Calculated properties

Within optB88-vdW, a Si_Ga center in InGaSeTe (space group P6̄m2) (Si doping level: 12.5%) (remark: doubtful: the cell isn't fully relaxed) is found to have a computed occupied-unoccupied gap of 0.000 eV.
Within PBEsol, a P_Si center (next to 1 Ge and 3 Si) in SiGe (space group R3m) (12.5% P doping, in-plane biaxial strain of +0.5%, (0001) orientation (pseudocubic {111})) is found to have a computed occupied-unoccupied gap of 0.000 eV.
A neutral W vacancy in MoWSSe3 (space group P3m1) (24-atom cell) was studied in HSEsol (remark: doubtful: the step to a band edge, which was taken from another method's bands, may not hold here), where its computed occupied-unoccupied gap equals 0.000 eV.
A Sb_Sn center in SnGeO₄ (space group Pmn2₁) (1 out of 4) was studied in LDA, where its computed occupied-unoccupied gap equals 0.000 eV.
A neutral V_Se center (site 1 of 6) in Hf₂SSe₃ (space group P3m1) (36-atom simulation cell) was studied in PBE+D3(BJ), where its computed occupied-unoccupied gap equals 0.000 eV.
A neutral V_Si center (site 2 of 4) in SnSi₂Ge₃ (space group P3m1) (48-atom simulation cell) was studied in LDA, where its computed occupied-unoccupied gap equals 0.000 eV.
Within PBEsol, an Al_Si center (site 1 of 2) in Ge₃SiC (space group R3m) (1 out of 8) is found to have a computed occupied-unoccupied gap of 0.000 eV.
Within TASK, a neutral V_P center in 3C-gallium(III) phosphide (32-atom simulation cell) is found to have a computed occupied-unoccupied gap of 0.000 eV.
Within WC, Sn substituting for In in Ga2InSb3 (space group P3m1) (1 in 4) is found to have a computed occupied-unoccupied gap of 0.000 eV.
Cu₄NH (space group P4̄2m) (+1.2% biaxial strain in the (001) plane) was studied in vdW-DF2 (remark: doubtful: it relaxed to a cell whose proportions differ from the given one's by over 8%), where its computed occupied-unoccupied gap equals 0.017 eV.
Within PBE, KCoO2 (space group I-4) (remark: doubtful) is found to have a computed occupied-unoccupied gap of 0.111 eV.
Within PBEsol, Ga7P4Sb3 (space group P1) is found to have a computed occupied-unoccupied gap of 0.123 eV.
Bi substituting for Ge in Si4C2SnGe (space group Pm) (1 in 4) was studied in r²SCAN, where its computed occupied-unoccupied gap equals 0.000 eV.
Al substituting for Ge (site 2 of 5) in SiGe7 (space group Amm2) (1 in 28) was studied in GFN1-xTB (tight binding), where its computed occupied-unoccupied gap equals 0.000 eV.
A 2D form of ZrSnS₂Se₂ was studied in PBEsol, where its computed occupied-unoccupied gap equals 0.000 eV.
A neutral P vacancy (site 2 of 3) in Ga3AlP3As (space group R3m) (32-atom cell) was studied in revPBE, where its computed occupied-unoccupied gap equals 0.000 eV.